First-principles data

optB88-vdW//rev-vdW-DF2 run on the reaction BH2Cl* → BHCl* + H* on Rh(211) (remark: the same calculation in rev-vdW-DF2 missed its lab check) finished: E_a from the adsorbed reactant = 0.06 eV, E_a,app (from the gas-phase reactant) = -2.27 eV